First-principles data

Compound  System  Functional  Remark  Result
α-cristobalite SiO2(101) with 4.9 Si-H sites per nm²  C atom (in C2H5O2; bonded to 3 H and C) of reacted acetic acid (turned into C2H5O2 (with H from the slab, on Si)), adsorbed at an areal density of 0.61/nm²  r²SCAN ΔSCF on r²SCAN+rVV10 geometries  not checked against measurements; other products may be lower  BE(C 1s) − BE(C 1s, C bonded to 3 H and C in AcOH gas) -1.07 eV; initial-state C 1s binding energy shift with respect to C bound to 3 H and another C in gaseous AcOH -0.25 eV; C 1s final-state shift vs. C with 3 H and one C as nearest neighbors in AcOH vapor -0.82 eV
bare 4H-SiC(11-20)  C atom (bonded to 3 H and C) of intact adsorbed acetic acid, coverage 0.93 per nm²  r²SCAN ΔSCF on r²SCAN+rVV10 geometries  not checked against measurements; at best metastable, as a reacted form is lower  BE(C 1s) − BE(C 1s, C bonded to 3 H and C in AcOH gas) -1.54 eV; initial-state C 1s binding energy shift with respect to C bound to 3 H and another C in gaseous AcOH 0.55 eV; C 1s final-state shift vs. C with 3 H and one C as nearest neighbors in AcOH vapor -2.09 eV
Ru(0001) slab with an ordered (2×2) overlayer of O adatoms in threefold hcp positions (¼ monolayer)  C atom (bonded to 3 H and C) of intact adsorbed Pt(MeCp)Me3, adsorbed at an areal density of 0.99/nm²  RPBE ΔSCF on r²SCAN+rVV10 geometries  not checked against measurements; partly dissociated, with a bond stretched by over 18%  core-level C 1s binding-energy shift (relative to C bonded to 3 H and C in gaseous Pt(MeCp)Me3, after adding the adsorbate-free surface's work function) -1.27 eV
bare monoclinic ZrO2(-111)  C atom (bonded to 3 H and In; C-In 2.16 Å) of intact adsorbed InMe3, coverage 0.75 per nm²  HSE06 ΔSCF on r²SCAN+rVV10 geometries  not checked against measurements  C 1s core-level shift relative to C bonded to 3 H and In in gas-phase InMe3 -1.03 eV
SiO2 film on (1-100)-oriented 4H-SiC  C atom (bonded to 1 C at 1.34 Å and 3 Si at 1.96 to 1.99 Å; bonded to the added C; 0.2 Å into the 4H-SiC from the interface) at interstitial C (charge +1; spin moment 1 μB; 1.1 Å into the amorphous SiO2 from the interface) in a stack  PBEsol ΔSCF on HSE06 geometries  atoms' shifts narrowly missed their lab check; one small model of the interface; the mean of any spin-split line; includes a wider rearrangement of the stack; atoms move off their sites  C 1s core-level shift (CLS) referenced to the same atom in the defect-free cell 1.12 eV
clean monoclinic HfO2(-111) slab  C atom (in C3H5O2; bonded to 2 H and 2 C) of reacted EtCOOH (split into C3H5O2 (on Hf) and H (on O)), adsorbed at an areal density of 0.76/nm²  HSE06 ΔSCF on r²SCAN+rVV10 geometries  not checked against measurements; other products may be lower  core-level C 1s binding-energy shift (relative to C bonded to 2 H and 2 C in gaseous EtCOOH) -0.93 eV
adsorbate-free Si(100) with buckled Si-Si dimers in a p(2×2) arrangement  C atom (bonded to N and 2 C; one of 2 alike) of intact adsorbed benzotriazole, adsorbed at an areal density of 0.85/nm²  r²SCAN ΔSCF on r²SCAN+rVV10 geometries  not checked against measurements; less sure, as electrons probably drifted into a level that the hole pulls down  core-level C 1s binding-energy shift (relative to C bonded to N and 2 C in gaseous benzotriazole, a mean over 2 such atoms) -0.47 eV; final-state (screening) part of the C 1s shift (relative to C bonded to N and 2 C in gaseous benzotriazole, a mean over 2 such atoms) -2.28 eV
Cu(111) (clean surface)  C atom (bonded to N and 3 C) of intact adsorbed tBuNHNH2, adsorbed at an areal density of 1.14/nm²  r²SCAN ΔSCF on r²SCAN+rVV10 geometries  not checked against measurements; the hole is probably overscreened in this small cell  core-level C 1s binding-energy shift (relative to C bonded to N and 3 C in gaseous tBuNHNH2, after adding the adsorbate-free surface's work function) 0.51 eV; final-state (screening) part of the C 1s shift (relative to C bonded to N and 3 C in gaseous tBuNHNH2, after adding the adsorbate-free surface's work function) -1.83 eV
beta-Si3N4 (10-10) (clean surface)  C atom (bonded to 2 C and N) of intact adsorbed aniline, adsorbed at an areal density of 0.76/nm²  PBEsol ΔSCF on r²SCAN+rVV10 geometries  not checked against measurements; at best metastable, as a reacted form is lower; a bond of the surface opens; less sure, as electrons probably drifted into a level that the hole pulls down  ΔBE(C 1s) vs. C bonded to N and 2 C in C6H5NH2(g) 1.51 eV
Al(111) (clean surface)  C atom (in C8H13Pt; bonded to 3 H and Pt; one of 2 alike) of the adsorbed product of the step Pt(MeCp)Me3 → Pt(MeCp)Me2* + Me*, adsorbed at an areal density of 0.91/nm²  RPBE ΔSCF on r²SCAN+rVV10 geometries  not checked against measurements; the product may have lower forms  C 1s binding energy plus the adsorbate-free surface's work function, minus the 1s binding energy of C bonded to 3 H and Pt in gas-phase Pt(MeCp)Me3 -1.41 eV
H-covered Ge(100)-p(2×1) with all dimers doubly occupied (one H per dimer Ge)  C atom (in C2H5Zn; bonded to 3 H and C) of the adsorbed product of the step Ge-H* + ZnEt2 → Ge-ZnEt* + C2H6, adsorbed at an areal density of 0.78/nm²  HSE06 ΔSCF on r²SCAN+rVV10 geometries  not checked against measurements; the product may have lower forms  ΔBE(C 1s) relative to the C bonded to 3 H and C in gaseous diethylzinc -1.13 eV
pristine GaAs (110) facet  C atom (bonded to 3 H and N; C-N 1.45 Å; one of 6 alike) of intact adsorbed Sn(NMe2)4, adsorbed at an areal density of 0.74/nm²  r²SCAN ΔSCF on r²SCAN+rVV10 geometries  not checked against measurements; partly dissociated, with a bond stretched by over 18%  ΔEB(C 1s) vs. gas-phase Sn[N(CH3)2]4 (C bonded to 3 H and N) -0.14 eV; initial-state term of the carbon 1s core-level shift (CLS), taking carbon bonded to 3 H and N in an isolated Sn[N(CH₃)₂]₄ molecule as zero 1.02 eV; final-state effect in the C 1s core-level binding energy shift with respect to C coordinated to 3 H and N in gas-phase TDMASn -1.16 eV
hydroxylated α-Al2O3(0001) surface with 15.3 bridging OH groups per nm²  C atom (in C4H10AlO; bonded to 3 H and C; one of 2 alike) of the adsorbed product of the step O-H* + AlMe2(OiPr) → O-AlMe(OiPr)* + CH4, adsorbed at an areal density of 0.73/nm²  HSE06 ΔSCF on r²SCAN+rVV10 geometries  not checked against measurements; the product may have lower forms  shift in carbon 1s binding energy from that of carbon bonded to 3 H and one C in gaseous dimethylaluminium isopropoxide -1.46 eV
Mo(110) (clean surface)  C atom (bonded to 2 H, N and C) of intact adsorbed (3-aminopropyl)triethoxysilane, adsorbed at an areal density of 0.65/nm²  RPBE ΔSCF on r²SCAN+rVV10 geometries  not checked against measurements  core-level C 1s binding-energy shift (relative to C bonded to 2 H, N and C in gaseous APTES, after adding the adsorbate-free surface's work function) -0.22 eV